Calculated properties

AgAlO2 [Pna21], +2.4% shear strain between [001] and [010]; PET-OMAD-S+D3(BJ) (machine-learned potential); ΔE vs. the undeformed cell: 0.642 meV per atom; shear stress: 0.701 GPa
rhombohedral NaLi₂BiI₆ [R3], (0001)-plane biaxial strain: +3%; PET-OMat-S (machine-learned potential); ΔE vs. the undeformed cell: 5.333 meV per atom; mean in-plane stress (negative in compression): 0.737 GPa
orthorhombic InAlAsSb [Pmm2], (100)-plane biaxial strain: -2.4%; PET-MAD-S 1.6 (machine-learned potential); ΔE vs. the undeformed cell: 11.19 meV per atom; mean in-plane stress (negative in compression): -2.624 GPa
CaF2 [Fm-3m], -2.25% uniaxial strain along [111]; PET-OMAD-S (machine-learned potential); ΔE vs. the undeformed cell: 1.973 meV per atom; uniaxial stress σ (positive in tension): -2.159 GPa
monoclinic FrAgCu₂Se₂ [C2/m], (010)-plane biaxial strain: +2%; r²SCAN+D3(BJ); ΔE vs. the undeformed cell: 2.607 meV per atom; mean in-plane stress (negative in compression): 0.643 GPa
monoclinic SrIn₂I₄ [C2/m], (010)-plane biaxial strain: -2.4%; r²SCAN+rVV10; ΔE vs. the undeformed cell: 3.257 meV per atom; mean in-plane stress (negative in compression): -0.542 GPa
Cd2SnO4 [Pbam], +1.2% biaxial strain in the (100) plane; MACE-MPA-0 (machine-learned potential); ΔE vs. the undeformed cell: 2.484 meV per atom; mean in-plane stress (negative in compression): 2.479 GPa
Ag2ZnSnS4 [I-42m], +1.5% biaxial strain in the (001) plane; WC; ΔE vs. the undeformed cell: 1.620 meV per atom; mean in-plane stress (negative in compression): 0.755 GPa
Cu4SSeTe2 [P3m1], +1% biaxial strain in the (10-10) plane; MACE-MPA-0 (machine-learned potential); ΔE vs. the undeformed cell: 0.780 meV per atom; mean in-plane stress (negative in compression): 0.561 GPa
trigonal Y₂O₂Se [P3̄m1], (0001)-plane biaxial strain: +3.6%; LDA; ΔE vs. the undeformed cell: 29.34 meV per atom; mean in-plane stress (negative in compression): 7.496 GPa
alpha-AgGaO2 [R-3m], -1.5% uniaxial strain along [1-100]; BLYP+D3(BJ); ΔE vs. the undeformed cell: 1.789 meV per atom; uniaxial stress σ (positive in tension): -3.075 GPa
spinel Mg₂GeO₄, [001] axis strained by +3.6%, remaining dimensions unchanged; PET-OMAD-S (machine-learned potential); ΔE vs. the undeformed cell: 10.55 meV per atom; uniaxial stress σ (positive in tension): 8.785 GPa
rhombohedral InGa₅B₂Sb₈ [R3m], ε_[112̄0] = -3%, uniaxial; HSE06; ΔE vs. the undeformed cell: 6.724 meV per atom; uniaxial stress σ (positive in tension): -2.882 GPa
triclinic MgBeSn₂P₂As₂ [P1], (001)-plane biaxial strain: +3%; r2SCAN; ΔE vs. the undeformed cell: 12.14 meV per atom; mean in-plane stress (negative in compression): 2.652 GPa
cubic MgZrIrIn [F4̄3m], (001)-plane biaxial strain: +1.5%; r2SCAN; ΔE vs. the undeformed cell: 2.880 meV per atom; mean in-plane stress (negative in compression): 1.767 GPa
B3As2Sb [Imm2], +3% uniaxial strain along [010], other dimensions held; TM; ΔE vs. the undeformed cell: 11.46 meV per atom; uniaxial stress σ (positive in tension): 8.066 GPa